Simulation summary

Formula & Symmetry & System & Method & Result \\
\hline
Ba2TiSnO6 & P4/mmm & +3.6% shear strain between [001] and [110] & PBEsol0 & calculated lowest direct bandgap 5.189 eV \\
KAuS2 & Cmcm, orthorhombic & - & HSE06 & calculated density 3.875 g/cm³; average nearest-neighbor distance ⟨d_NN⟩ 2.582 Å; unit-cell parameter a 5.408 Å; b 13.67 Å; unit-cell edge length c 6.958 Å; mean distance d_avg of the 8 nearest atoms from the K site 3.410 Å \\
C7H5Br2NO2 & P-1 & -3% uniaxial strain along [001], other dimensions held & optB86b-vdW & calculated band-gap energy 2.64 eV \\
Ir2CoPt & P4mm, tetragonal & up-up-down-down spin configuration & LDA & total magnetic moment per atom 0.00 Bohr magnetons per atom \\
CaAuAs & P-6m2, hexagonal & +1.2% uniaxial deformation along [1-100] & PBEsol & density of electronic states g(E) within roughly 0.2 eV on either side of the Fermi level 0.295 states/eV per atom; Fermi-surface average of v_F 4.520 10⁵ m/s; strain energy 0.883 meV per atom; uniaxial stress σ (positive in tension) 1.064 GPa \\
Fe2Pd3Pt2Ni & Amm2, orthorhombic & - & r2SCAN & density of electronic states g(E) within roughly 0.2 eV on either side of the Fermi level 0.799 states/eV per atom; DOS spin polarization near E_F -53.52 %; highest spin moment of any atom 3.208 μ_B \\
Sr2CoNbO6 & Fm-3m, cubic & - & PET-OMAD-S (machine-learned potential) & cell volume per atom 11.5 A^3/atom \\
Nb2Cr2CN2 & Imm2, orthorhombic & - & HISS & total magnetic moment per atom 0.60 Bohr magnetons per atom \\